When FeRbSe3V (P21/m, No. 11) is calculated with r²SCAN, the magnetisation is 0.15 T and the spin polarisation at Fermi level is -61 %. We ran r²SCAN on NiZn2Zr6 (P-62m, No. 189) and found that its interband ε2 (3 eV) is 12 and its interband ε2 (5 eV) is 8.1. We ran r²SCAN on Au6MgZr (C2/m, No. 12) and found that its colour CIELAB (L*) is 81, its colour CIELAB (a*) is -1, its colour CIELAB (b*) is 3 and its colour CIELAB (C*) is 3. When Cu2LaSn (P63/mmc, No. 194) is calculated with r²SCAN, the mean Bader charge (La) is 1.47 e, the mean Bader charge (Cu) is -0.50 e and the mean Bader charge (Sn) is -0.47 e. We ran r²SCAN on Ba2In2Ge2As (C2/m) and found that its interband ε2 (0.5 eV) is 10, its interband ε2 (0.75 eV) is 8.7, its interband ε2 (1 eV) is 11, its interband ε2 (1.25 eV) is 13, its interband ε2 (1.5 eV) is 17 and its interband ε2 (2 eV) is 19. We ran r2SCAN+rVV10 on F5O2Zr (Cmmm, No. 65) and found that its magnetisation is 0.10 T. When Ti6IrBi (Pm-3) is calculated with r²SCAN, the states at the Fermi level per eV per atom of its element (Ti 3d) is 1.22, the states at the Fermi level per eV per atom of its element (Ir 5d) is 0.30, the states at the Fermi level per eV per atom of its element (Bi 6s) is 0.007 and the states at the Fermi level per eV per atom of its element (Bi 6p) is 0.13. We ran r2SCAN+rVV10 on Cs3AlS3 (P21/c) and found that its nearest neighbours (Al–S) is 2.23 Å and its nearest neighbours (Cs–S) is 3.33 Å. We ran r²SCAN on TlCeCuS3 (Cmcm) and found that its electrons per atom (filled shells, Tl 6s) is 1.9, its band centre from the valence band top (filled shells, Tl 6s) is -4.28 eV, its electrons per atom (filled shells, Tl 6p) is 0.8, its electrons per atom (filled shells, Ce 5d) is 2.2, its electrons per atom (filled shells, Ce 4f) is 1.0 and its band centre from the valence band top (filled shells, Ce 4f) is -1.00 eV. We ran r²SCAN on AsMgPdPt4 (P4/mmm, No. 123) and found that its mean Bader charge (Mg) is 1.66 e, its mean Bader charge (Pd) is -0.29 e, its mean Bader charge (Pt) is -0.46 e and its mean Bader charge (As) is 0.46 e. When As4CoLa2Rh3 (P-4m2, No. 115) is calculated with r²SCAN, the mean Bader charge (La) is 1.58 e, the mean Bader charge (Co) is 0.14 e, the mean Bader charge (Rh) is -0.55 e and the mean Bader charge (As) is -0.41 e. When AuFeTe4 (C2/m, No. 12) is calculated with r2SCAN+rVV10, the density is 8.29 g/cm³.